Calculated properties

BEEF-vdW gives AuOF (C2/m, monoclinic) a calculated E<sub>g</sub> of 0.00 eV.

r2SCAN predicts that Zn<sub>3</sub>Mg<sub>2</sub>S<sub>5</sub> (Imm2, orthorhombic) (-0.5% uniaxial strain along [010]) has a calculated E<sub>g</sub> of 3.13 eV.